{"formula": "InAl2P3", "sg": "P3m1", "xc": "PBEsol", "elastic constant C33 [GPa]": 152.1, "elastic constant C44 [GPa]": 35.34, "Poisson's ratio (Hill average)": 0.282, "Vickers hardness (empirical estimate) [GPa]": 6.098, "longitudinal speed of sound in a polycrystal [km/s]": 6.362, "transverse speed of sound in a polycrystal [km/s]": 3.504}
{"formula": "ScZn2Te3F", "sg": "P-6m2", "xc": "PET-MAD-S 1.6 (machine-learned potential)", "volume [Å³ per atom]": 21.4}
{"formula": "ScGaN2", "sg": "P3m1", "case": "in the unit cell of InGaN2", "xc": "LDA", "mean distance to the nearest neighbour [Å]": 2.000, "mean distance from the Sc site to its 4 nearest neighbours [Å]": 2.077}
{"formula": "Ni2AlAs", "sg": "Pmc21", "case": "-3% biaxial strain in the (010) plane", "xc": "PET-OMat-S (machine-learned potential)", "energy relative to the unstrained cell [meV/atom]": 14.22, "mean in-plane stress, positive in tension [GPa]": -5.698}
{"formula": "Rb2CaCoF6", "sg": "P4/mmm", "xc": "PBE+U", "net magnetic moment [μB per atom]": 0.00}
{"formula": "Al4Se3S", "sg": "P3m1", "xc": "r²SCAN+D3(BJ)", "calculated band gap [eV]": 1.54}
{"formula": "Cs2Sr8Si3S5", "sg": "Fmm2", "xc": "RPBE", "remark": "doubtful: it includes the strain energy of another functional's geometry", "formation energy [eV per atom]": -0.88}
{"formula": "AuO2", "sg": "Cmcm", "case": "-0.8% uniaxial strain along [100]", "xc": "PBE+D3(BJ)", "longest distance from O to its first shell of neighbours [Å]": 1.984, "mean transverse strain [%]": 0.480}